We ran r2SCAN on a neutral H monovacancy in SnAlBaH (space group P3m1, trigonal) (36-atom cell) and found that its mean outward NN displacement Δr around the defect is -0.001 Å and its displacement d_max of the most displaced host atom is 0.026 Å.
We ran PBEsol on the (112̄0) surface of PbMnTeO₆ (space group P312, trigonal) (10.2 Å film) (remark: not the ground state) and found that its maximum local spin moment is 2.449 Bohr magnetons.
We ran MACE-MPA-0 (machine-learned potential) on a Mn atom occupying a vanadium lattice site in Mo₂VTiN₄ (space group P3m1, trigonal) (1 in 4) and found that its ΔE_sub is 1.45 eV.
When an Al atom occupying a Si lattice site in Cu₃Y₂Si (space group Pmm2, orthorhombic) (1 in 4) is calculated with PET-MAD-S 1.6 (machine-learned potential), the ΔE_sub is 0.70 eV.
We ran PET-OMat-S (machine-learned potential) on neutral interstitial H in Nb₂PdS₆ (space group C2/m, monoclinic) (27-atom cell, from the pure elements) (remark: doubtful: it includes the strain energy of another functional's geometry) and found that its formation energy E_f is -0.08 eV.
We ran r²SCAN+rVV10 on the (010) surface of MgCd2ZnO4 (space group C2/m) (4.7 Å film) and found that its vacuum work function is 4.71 eV.
We ran HISS on P substituting for Se (site 1 of 8) in Ta2WMoSe8 (space group P3m1) (1 in 24) and found that its density of electronic states g(E) within roughly 0.4 eV on either side of the Fermi level is 0.271 states/eV per atom.
We ran r2SCAN on Pd₂Nb (space group Immm, orthorhombic) and found that its density of electronic states g(E) within roughly 0.2 eV on either side of the Fermi level is 0.589 states/eV per atom and its average Fermi velocity is 5.709 10⁵ m/s.
When the (10-10) surface of CaY2Cu6 (space group P6/mmm) (18.8 Å film) is calculated with HISS (remark: doubtful), the density of electronic states g(E) within roughly 0.2 eV on either side of the Fermi level is 0.484 states/eV per atom.
When a Ga atom occupying a Sn lattice site in SnNi₂Nb (space group Fm3̄m, cubic) (1 in 8) is calculated with WC (remark: doubtful: it includes the strain energy of another functional's geometry), the ΔE_sub is -0.91 eV.
We ran optB86b-vdW on Ta₂Ba₃O₇ (space group I4/mmm, tetragonal) (remark: doubtful: it includes the strain energy of another functional's geometry) and found that its formation enthalpy is -3.11 eV per atom.
When Zr3Co2Ag (space group P4/mmm) is calculated with TM (remark: doubtful: the cells may be in different spin or electronic states, so their differences needn't come from the stated change), the density of electronic states g(E) within roughly 0.4 eV on either side of the Fermi level is 1.174 states/eV per atom.
When a (010) film of BaSr2FeO5 (about 12 Å thick (on the ordered crystal's own axes)) is calculated with PBEsol, the maximum local spin moment is 3.412 Bohr magnetons.
When CdSr₂O₃ (space group Immm, orthorhombic) is calculated with OFR2, the electron effective mass m* is 0.32 m_0.
When the (110) surface of Ir3InAl2 (space group P4/mmm) (10.5 Å film) is calculated with MS1, the theoretical E_gap is 0.00 eV.
When a neutral Sb vacancy (site 1 of 3) in InGa4P2Sb3 (space group R3m) (30-atom cell) is calculated with HISS, the density of electronic states g(E) within roughly 0.4 eV on either side of the Fermi level is 0.134 states/eV per atom.
We ran HSE06 on the (001) surface of ScGe₃ (space group Cmcm, orthorhombic) (5.7 Å film) and found that its vacuum work function is 4.28 eV.
When the (010) surface of Na5InO4 (space group Pmmn) (11.4 Å film) is calculated with HISS, the VBM depth below vacuum is 4.91 eV.
We ran PET-MAD-S 1.6 (machine-learned potential) on a neutral Pt-on-Cu antisite (site 1 of 2) in PtCu6Zn (space group P4/mmm) (32-atom cell, from the pure elements) and found that its formation energy E_f is -0.25 eV.
We ran PET-MAD-S 1.6 (machine-learned potential) on the (010) surface of Ga₅Ge (space group Cmmm, orthorhombic) (6.0 Å film) and found that its surface energy σ is 0.51 J/m2.
When a neutral Pt monovacancy (7-fold site) in Pd₂Pt₇Ba₃ (space group C2/m, monoclinic) (36-atom cell, from the pure elements) is calculated with HSE06 (remark: doubtful: it includes the strain energy of another functional's geometry), the formation energy E_f is 1.77 eV.
We ran PBEsol on CaV3O8 (space group C2/m) and found that its magnetization M is 0.08 Bohr magnetons per atom.
When a Be atom occupying an Al lattice site (next to 5 As and 1 P) in Al₆GaP₃As₄ (space group C2/m, monoclinic) (1 in 18) is calculated with PBEsol, the cell length a is 12.11 Å, the cell parameter along the b axis is 3.612 Å, the length of lattice vector c is 11.00 Å, the mean dopant–neighbour distance over the 6 closest atoms is 2.533 Å and the atomic volume change ΔΩ/Ω0 is -0.868 %.
We ran rev-vdW-DF2 on a Cl atom occupying a S lattice site (site 5 of 5) in Zn₅HgS₅Se (space group P3m1, trigonal) (1 in 20) and found that its theoretical largest gap near EF is 0.561 eV and its theoretical occupied-unoccupied gap is 0.000 eV.